rhombohedral In3TeSe3 in R-3
functional: r2SCAN+rVV10
elastic tensor component C11: 73.0 GPa
elastic tensor component C12: 27.4 GPa
elastic tensor component C13: 16.7 GPa
elastic tensor component C33: 39.0 GPa
elastic tensor component C44: 9.8 GPa
elastic tensor component C14: -0.2 GPa